DFT (PBEsol) run on MnTa4Si [P4/mcc] finished: E_f = -0.31 eV per atom